Within LAK with a full core hole on r2SCAN geometries, an O atom (of a hydroxyl; neighbours In at 2.10 Å (which has 5 O), In at 2.10 Å (6 O); H at 0.990 Å; 0.99 Å from the defect) at interstitial H (charge +1; as a hydroxyl; nearest metals Ga at 2.5 Å, In at 2.7 Å, In at 2.7 Å, In at 2.8 Å and Zn at 3.1 Å) in amorphous InGaZnO4 of low density (5.53 g/cm³) (1 eV broadening, energy scale calibrated to ZnO's measured peak) (remark: such values missed their lab check; a learned potential made the glass) is found to have a leading-edge position of the O K-edge XAS at σ_abs = 0.25 Mb of 533.13 eV, a centroid energy of the O K-edge absorption spectrum between 528 and 548 eV of 539.51 eV, a 1st peak energy in O K-XANES (of 2 peaks) of 534.4 eV and a position of the 2nd of 2 oxygen K-edge absorption peaks of 539.1 eV.